According to hybrid DFT (HSE06), YBiGeO₅ [Pbca, orthorhombic] has a computed minimum direct band gap of 4.91 eV and a computed band gap in the presence of spin-orbit coupling of 4.52 eV.
According to hybrid DFT (HSE06), GaSiO₃ [I4₁/a, tetragonal] has a computed bandgap of 4.4 eV.